PBEsol on HSE06 geometries run on monoclinic ZrO2, Cl–N defect pair (Cl_O–N_O), charge +1, spin 1/2, on the O site with 3 Zr at a mean 2.09 Å and the O site with 3 Zr at a mean 2.09 Å, about C1 symmetry, nucleus: Zr with 6 O at 2.06 to 2.30 Å and 1 N at 2.16 Å, 2.16 Å from the atom with the most spin (remark: this charge is never the stable one) finished: e²qQ/h (⁹¹Zr) = -23.1 MHz, spin-up minus spin-down electron count in the atom's Voronoi cell = 0.009 electrons
LDA run on Al2S2Se monolayer, α-In2Se3 structure, sulfur-aluminum-sulfur-aluminum-selenium from the bottom, reversed form (fourfold metal on top), relaxed cell, vs. polar form with fourfold metal at bottom (remark: not checked against measurements) finished: total-energy difference E − E(polar) = 57.42 meV per 5-atom cell
r2SCAN+rVV10//rev-vdW-DF2 run on the reaction SiH3Cl* → SiH3* + Cl* on Ru/Si-terminated CsCl-type RuSi(110) precovered with 6.2 CO per nm², 0.97 nm² cell (remark: not checked against measurements; it may split as it lands; the surface itself rearranges) finished: reaction energy for separately adsorbed reactants and products = 0.06 eV
harmonic transition-state theory on RPBE//rev-vdW-DF2 run on reaction MoCp(CO)2(NO)* → Mo(CO)2(NO)* + (Cp)* on Mo(110) precovered with 6.8 O per nm², supercell area of 1.75 nm² (remark: an adsorbed state may be short-lived; DFT didn't follow the whole path; the saddle is mainly another motion than the bond's breaking; may be too fast, as any rise to the separated fragments isn't counted) finished: log10(k1/s⁻¹), forward step, T = 200 °C = -25.3, log10(k1/s⁻¹), forward step, T = 300 °C = -18.5, log10(k1/s⁻¹), forward step, T = 400 °C = -13.7
HSE06 on r2SCAN geometries run on amorphous ternary oxide containing indium and zinc in a mole ratio of 1 to 1, Zn atom (bonded to 4 O; 3.46 Å from the defect) at interstitial H (charge -1; as H on metal; nearest metals Zn at 1.7 Å, Zn at 1.7 Å, Zn at 2.1 Å, In at 3.4 Å and Zn at 3.5 Å) (remark: such values missed their lab check; a learned potential made the glass; usually not the lowest form at this charge; includes a lasting rearrangement of the glass) finished: ⁶⁷Zn NMR quadrupolar coupling parameter C_Q = 26.8 MHz
r2SCAN ΔSCF run on amorphous In-Ga-Zn oxide (In:Ga:Zn = 1:4:1), In atom (neighbours O at 2.05, 2.07, 2.12, 2.33 and 2.44 Å; nearest metal Zn at 3.07 Å), defect-free, quenched sample 7 (remark: not checked against measurements; a learned potential made the glass) finished: In 3d XPS binding energy shift vs. the mean over In atoms in the defect-free film = 0.64 eV
r2SCAN on r2SCAN+rVV10 geometries run on hydroxylated bixbyite Y2O3(111), with 3.1 bridging OH per nm², surface O atom (bonded to H and 3 Y; 0.3 Å below the adsorbate-free surface's top heavy atom) beside reacted SiMe3Cl (split into C3H9Si (on O) and Cl (on Y)), coverage 0.52 per nm² (remark: other products may be lower) finished: net Bader charge of the oxygen atom in the ground state = -1.41 e, Bader atomic charge q(O) in the core-hole final state, hole charge counted = -1.03 e
ωB97X-D3(BJ) run on gaseous Cr(C2Me2)(CO)4⁺, doublet, cation of: (2-butyne)tetracarbonylchromium finished: charge on the Cr atom from Hirshfeld population analysis (HPA) = 0.38 e, Hirshfeld charge on the 2-butyne ligand = 0.19 e, algebraically smallest Hirshfeld charge of an individual carbon monoxide ligand = 0.07 e, maximum Hirshfeld ligand charge q_max(CO) = 0.15 e, Cr Hirshfeld spin population = 0.84, Hirshfeld spin population on the 2-butyne ligand = -0.02
G0W0@ωB97X-D3(BJ)//ωB97X-D3(BJ) run on gaseous GaMe2(nBu), name: butyldimethylgallium finished: IE of occupied level 1, numbered from the top with degenerate levels merged = 9.2 eV
PBE0-D3(BJ)//ωB97X-D3(BJ) run on the gas-phase dissociative electron attachment e⁻ + TeH(NHtBu) → Te(NHtBu)⁻ + H (remark: not checked against measurements) finished: Eth (thermochemical, 0 K) = 0.95 eV
r2SCAN+rVV10 run on amorphous La2Hf2O7, reaction La-O + NH3 → La-NH2 + H-O of one molecule with one La-O bond, at one 2.55 Å bond picked as typical, with the attacked La bonded to 8 O, and the leaving O to 1 Hf and 3 La at angles of 90°, 102° and 103° to the bond (remark: this method missed its lab check on reaction energies; a learned potential made the glass; other bonds change too; the search is unsure in glasses with a metal; the energy may include a settling of the glass) finished: Gibbs free energy of reaction at 25 °C with each gas at 1 bar = 1.78 eV, Gibbs free energy of reaction at 400 °C with each gas at 1 bar = 2.38 eV, Gibbs free energy of reaction at 900 °C with each gas at 1 bar = 3.12 eV
r2SCAN with HSE06 band edges run on cubic Sc2O3 (space group Ia-3), Na on Sc's site, on the 8a site with 6 O neighbours at a mean 2.12 Å, in the growth that favours it most, with chemical potentials relative to the elements of -2.26 eV for Na and -8.01 eV for Sc (remark: not checked against measurements) finished: formation energy at the VBM for charge state +2 = 2.97 eV, formation energy at the VBM for charge state +1 = 3.56 eV, formation energy at the VBM for charge state 0 = 4.00 eV, formation energy at the VBM for charge state -2 = 6.01 eV, defect formation energy at mid-gap = 0.32 eV
r2SCAN+rVV10 run on Si(100)-(2×1), with one H on each dimer atom, band of the C-C stretch of CH3 bonded to C (mixed with the symmetric N-C stretch of CH2 bonded to C and N; the 2nd highest in wavenumber of 3 such; one mode per cell) at the reacting site after the step Si-H* + Hf(NEt2)4 → Si-Hf(NEt2)3* + HNEt2, 1.2 nm² cell (remark: the product may have lower forms) finished: mean length of the bonds involved in the stretch = 1.524 Å, bond-projected interatomic force constant in Cartesian coordinates = 17.5 eV/Å², contribution of the assigned motion to the band = 46 %
RPBE ΔSCF on r2SCAN+rVV10 geometries run on fully NH-covered TiN(111), with NH on the N sites that continue the bulk lattice, surface N atom (bonded to H and 3 Ti, and to B of the adsorbate; donating an H bond to N; 0.4 Å above the adsorbate-free surface's top heavy atom) beside intact adsorbed BCl3, coverage 1.08 × 10¹⁴ cm⁻² (remark: its lab check passed, but had no case like this; an idealized termination) finished: binding energy of the N 1s photoemission line (zero at the Fermi level, calibrated using one measured line) = 397.43 eV, EB(N 1s) − EB(substrate N 1s) = 0.22 eV
r2SCAN+rVV10 run on O-vacancy–N complex near the interface of non-crystalline Al2O3 on SnO(001), 1.1 Å deep in a-Al2O3, measured from interface 1 (remark: one site in one model; not checked against measurements) finished: binding energy of N in the p-type limit (EF at the SnO VBM, free-atom reference, positive if bound) = 6.56 eV, N removal energy referenced to the free atom at EF = (Ec + Ev)/2 of SnO (positive if bound) = 6.56 eV, E_bind(N) (isolated-atom reference, exothermic positive, EF = E_CBM of SnO) = 6.56 eV
G0W0@ωB97X-D3(BJ)//ωB97X-D3(BJ) run on gaseous Ir(NH2)2, name: diamidoiridium (remark: not checked against measurements) finished: IE of occupied level 7, numbered from the top with degenerate levels merged = 10.0 eV, IE of occupied level 8, numbered from the top with degenerate levels merged = 11.4 eV, IE of occupied level 9, numbered from the top with degenerate levels merged = 12.8 eV, IE of occupied level 10, numbered from the top with degenerate levels merged = 15.9 eV, IE of occupied level 11, numbered from the top with degenerate levels merged = 16.6 eV, IE of occupied level 12, numbered from the top with degenerate levels merged = 26.3 eV